compound, space group, system, method, remark, result
IrAgSi2, Pmn21, -, r²SCAN+SOC, -, density of states within about 0.4 eV of the Fermi level 0.333 states/eV per atom
WAsI, Pm, -, LDA, -, density of states within about 0.4 eV of the Fermi level 0.508 states/eV per atom
Ir3Co7, P3m1, "Ni substituting for Co (site 6 of 7), 14.3% Ni", optB88-vdW, -, density of states within about 0.4 eV of the Fermi level 1.170 states/eV per atom; spin polarisation near the Fermi level -21.83 %; net spin moment of the cell 10.34 μB; largest spin moment on one atom 1.630 μB
Si2CGe, P3m1, -, LDA, -, density of states within about 0.4 eV of the Fermi level 0.210 states/eV per atom
ScNbS2Se2, P3m1, -, PBE, -, density of states within about 0.4 eV of the Fermi level 0.698 states/eV per atom
Ag2Cd, P63/mmc, -, PBE, -, density of states within about 0.4 eV of the Fermi level 0.331 states/eV per atom
Ta3SeS5, -, atomically thin sheet, revPBE, -, density of states within about 0.4 eV of the Fermi level 0.423 states/eV per atom
AuGaO2, P63/mmc, "Zn substituting for Ga, 25% Zn", WC, -, density of states within about 0.4 eV of the Fermi level 0.260 states/eV per atom
BaRuNiAs2, I-4m2, -, rev-vdW-DF2, -, density of states within about 0.4 eV of the Fermi level 0.771 states/eV per atom
ordered Zr0.25Ti0.75N, Pm-3m, -, LAK, -, density of states within about 0.4 eV of the Fermi level 0.419 states/eV per atom
SrZn2Sb2, P-3m1, "neutral point defect Vac_Sr, 30-atom host supercell", r2SCAN, -, density of states within about 0.4 eV of the Fermi level 0.210 states/eV per atom
C54-TiSi2, -, "point defect Nb_Ti, doped with 25% niobium", vdW-DF-cx, -, density of states within about 0.4 eV of the Fermi level 0.290 states/eV per atom
cubic perovskite BaMoO3, -, "point defect N_O, doped with 16.7% nitrogen", rev-vdW-DF2, -, density of states within about 0.4 eV of the Fermi level 0.346 states/eV per atom
Si4Ge3C, Pm, -, GFN1-xTB (tight binding), -, density of states within about 0.4 eV of the Fermi level 0.105 states/eV per atom
ordered Al0.5Ga0.5, P4/mmm, -, revPBE, -, density of states within about 0.4 eV of the Fermi level 0.377 states/eV per atom
Cu2H, C2/m, "neutral Cu vacancy, 36-atom cell", r2SCAN, -, density of states within about 0.4 eV of the Fermi level 0.157 states/eV per atom
RuIrO4, P-421m, "Al substituting for Ru, 1 in 4", PBEsol, -, density of states within about 0.4 eV of the Fermi level 0.483 states/eV per atom
ordered W0.5Mo0.5N, Pmc21, "point defect Ta_W, doped with 25% tantalum", r2SCAN, -, density of states within about 0.4 eV of the Fermi level 0.383 states/eV per atom
FeCoNi, P3m1, -, PBE, -, density of states within about 0.4 eV of the Fermi level 1.208 states/eV per atom; spin polarisation near the Fermi level -48.54 %; largest spin moment on one atom 2.411 μB
YPtZn, I4mm, "point defect Cu_Zn, doped with 20% copper", PW91, -, density of states within about 0.4 eV of the Fermi level 0.387 states/eV per atom
CaF2-type NiSi2, -, "neutral point defect N_i, 24-atom host supercell", PW91, -, density of states within about 0.4 eV of the Fermi level 0.262 states/eV per atom
RhAsSe3, C2/m, -, r²SCAN+rVV10, -, density of states within about 0.4 eV of the Fermi level 0.146 states/eV per atom
FeNbO4, Cmmm, "Cl substituting for O (next to 2 Fe and 1 Nb), under +2% of biaxial strain in the (001) plane ({001} on the underlying tetragonal axes), 1 in 16", PBEsol, not the ground state; doubtful, density of states within about 0.4 eV of the Fermi level 0.300 states/eV per atom; spin polarisation near the Fermi level -61.24 %
Ti2Mo2C3, R3m, -, LAK, -, density of states within about 0.4 eV of the Fermi level 0.446 states/eV per atom